Simulation summary

At the LDA level, a neutral Sn vacancy (site 1 of 4) in a sheet of MgSn4ZnO6 (36-atom cell) shows a M_tot per cell of 2 μB and a largest atomic spin magnetic moment of 0.465 μB. According to BLYP, ZnAl2Se4(101) surface (I-42m) (9.7 Å thick layer) has an EA of 3.49 eV. At the r2SCAN level, Si4CGe3(11-20) surface (P3m1) (5.5 Å thick layer) shows a mean nearest-neighbour distance of 2.193 angstrom, a film thickness (nucleus to nucleus) of 4.661 angstrom and a min. internuclear distance of 1.701 angstrom. At the HSE06 level, SrMn2F6(010) surface (C2/m) (8.1 Å thick layer) (remark: not the ground state) shows a largest atomic spin magnetic moment of 4.439 μB. According to r2SCAN, a neutral Sc antisite on the Zn site (site 1 of 3) in ScAu4Zn3 (P4/mmm) (calculated in a cell of 32 atoms) has an electronic DOS in a window of about ±0.4 eV centered on the Fermi energy of 0.410 states/eV per atom. At the r2SCAN level, a Zn dopant on a Mg site in Mg2YPd5 (I4/mmm) (1-in-8 replacement) shows an energy of substitution of 0.13 eV. At the r2SCAN level, a Cu dopant on an Au site in LaYAuSi3 (Fmmm) (1-in-4 replacement) shows an energy of substitution of 0.50 eV. According to LDA, In substituting for Mn in a sheet of HMnCl3 (1 in 6) (remark: not the ground state; doubtful) has a M_tot per cell of 24 μB and a largest atomic spin magnetic moment of 4.789 μB. According to HSE06, PbSe2(100) surface (I4/mcm) (9.6 Å thick layer) has an IP of 4.93 eV. At the PBEsol level, AgFeRh4AlGa (I-4m2) shows a bulk modulus B_0 of 209 GPa. According to HSE06, Ca4GeTe2S3 (C2) has an enthalpy of formation of -1.63 eV atom⁻¹. At the PBEsol level, a Sn dopant on a Bi site in LaCu2BiO2Te2 (P4mm) (1-in-4 replacement) shows an energy of substitution of -0.38 eV. At the PBEsol level, ZrCoNi5Si6 (Cmm2) shows a density of 6.529 g/cm^3, a mean nearest-neighbour distance of 2.362 angstrom, a cell parameter a of 4.886 angstrom, a unit-cell parameter b of 8.469 angstrom, a unit cell dimension c of 7.524 angstrom and a mean Co–neighbor distance (10 nearest neighbors) of 2.421 angstrom. According to HSE06, Cu2AgIn2Sn (P-4m2) has a calculated electronic band gap of 0.00 eV. According to vdW-DF, a Cr dopant on an Ir site in CoSb2-type IrN2 (1-in-16 replacement) (remark: doubtful: it includes the strain energy of another functional's geometry) has an energy of substitution of -1.33 eV. At the rVV10 level, a freestanding sheet of HfZrV2S8 (C2/m) (2 ML) shows a cleavage energy E_cl of 0.38 J/m². According to vdW-DF2, a Ba dopant on a Sr site in SrCaAu2Sn2 (P-3m1) (1-in-6 replacement) (remark: doubtful: it includes the strain energy of another functional's geometry) has an energy of substitution of -0.09 eV. At the HSE06 level, FeCoSi(010) surface (Pnma) (5.6 Å thick layer) shows a calculated electronic band gap of 0.00 eV. At the PBEsol level, Fe substituting for Ti (site 1 of 2) in BaTiO3 (C2221) (1 in 6) shows a cell parameter a of 5.657 angstrom, a unit-cell parameter b of 9.785 angstrom, a unit cell dimension c of 13.77 angstrom, a mean distance between the dopant and its 6 nearest neighbours of 1.911 angstrom and a volume change per atom of -2.447 %. At the PBEsol level, a vanadium dopant on a Cr site (site 1 of 2) in Cr3C2 (Cmcm) (1-in-18 replacement) shows an electronic DOS in a window of about ±0.4 eV centered on the Fermi energy of 0.744 states/eV per atom. According to r2SCAN, a Hg dopant on an Au site (next to 2 In, 4 Mg and 3 Y) in Mg2Y3Au3In (Cm) (1-in-9 replacement) has an energy of substitution of 0.84 eV. At the PBEsol+DMFT level, CrTi2Te4(110) surface (C2/m) (10.8 Å thick layer) shows a largest persistent d-electron local moment in the paramagnet of 4.098 μB and a maximum equal-time d-shell moment of 4.214 μB. At the vdW-DF-C09 level, a (0001)-oriented slab of Ta5Mo2 (film thickness ~13 Å, {111}-oriented with respect to the parent cubic axes, W in place of the outermost Ta) shows an electronic DOS in a window of about ±0.2 eV centered on the Fermi energy of 0.908 states/eV per atom. At the PBEsol+DMFT level, Fe2Co2Al (R-3m) shows a largest persistent d-electron local moment in the paramagnet of 2.189 μB and a maximum equal-time d-shell moment of 2.536 μB.